DFT results

K3 Li1 O4 Si1 (P2_1/c); r2SCAN meta-GGA; elastic constant (C44) 14.3 GPa; elastic constant (C55) 26.3 GPa; elastic constant (C66) 11.5 GPa; elastic constant (C15) -0.8 GPa; elastic constant (C25) -2.8 GPa; elastic constant (C35) -7.1 GPa
YIr2Si (I41/amd); r2SCAN meta-GGA; states at Fermi level with spin-orbit coupling 0.37 per eV per atom; cohesive energy with spin-orbit coupling 6.47 eV/atom
Hf2 Mn3 Si4 (P2_1/c); r2SCAN meta-GGA; nearest neighbours (Mn–Si) 2.39 Å; nearest neighbours (Si–Si) 2.41 Å; nearest neighbours (Hf–Si) 2.66 Å
Mg2Ir5SnSi2 (P4/mbm); r2SCAN meta-GGA; mean Bader basin volume (Mg) 5.5 Å³; mean Bader basin volume (Ir) 22.3 Å³; mean Bader basin volume (Sn) 15.2 Å³; mean Bader basin volume (Si) 8.4 Å³